Simulation summary

crystal  case  functional  result
Cu(C<sub>2</sub>H<sub>7</sub>NO)<sub>2</sub>⁺ (aq)  linear, singlet, ligand bound by 2 amine N, protonated at alcohol O ×2; ligand, in any protonation state: ethanolamine  B3LYP-D4/C-PCM with no outer waters  bond length from Cu to the ligand's amine N 1.941 Å
aqueous [Cu(C2H7NO)2(H2O)2]²⁺  octahedral, doublet, ligand bound by 2 alcohol OH and 2 amine N, protonated at coordinated alcohol O ×2; ligand, in any protonation state: ethanolamine  B3LYP-D4/C-PCM with no outer waters  bond length from Cu to the ligand's amine N 1.995 Å; shortest bond length from Cu to the ligand's alcohol OH 2.216 Å; longest bond length from Cu to the ligand's alcohol OH 2.231 Å; shortest bond length from Cu to water 2.224 Å; longest bond length from Cu to water 2.241 Å